Simulation summary

DD-PBE0 on HSE06 geometries gives a magnesium-on-tin substitution (Mg_Sn) in rutile tin dioxide (space group P42/mnm) (charge 0, spin 1, about C2v symmetry, nucleus: Sn with 6 O at 2.03 to 2.08 Å, 3.58 Å from the atom with the most spin, mean of 4 alike) (remark: the isotropic part lacks core polarization) a ¹¹⁹Sn isotropic hyperfine parameter of 10.6 MHz and an anisotropic part (A∥ − a)/2 of the ¹¹⁹Sn hyperfine interaction of -0.65 MHz.
PBE0-D3(BJ) gives gaseous Sr(OAc)2 a shortest Sr-O bond in the coordination sphere of the central atom of 2.421 angstrom, a r_max(Sr–O), central atom to ligand of 2.424 angstrom, an intrinsic atomic orbital charge on the central Sr of 1.84 e and a Bader charge of the central Sr atom of 1.70 e.
DFT (r2SCAN) gives the complex formed by a tungsten-on-indium substitution and a zinc-site vacancy (W_In–V_Zn) in IGZO (space group P2/m) (Ga and Zn ordered in rows, charge +1, on the In site with 6 O at 2.17 to 2.23 Å, atom: W with 7 O at 1.82 to 2.39 Å, part of the defect) a QTAIM atomic charge of W in the ground state of 3.00 e.
r2SCAN+rVV10 gives TaCl5 on an otherwise clean Co(0001) surface (coverage 1.19 per nm², intact) (remark: this method missed its lab check) an adsorption energy (negative if bound) of -3.04 eV.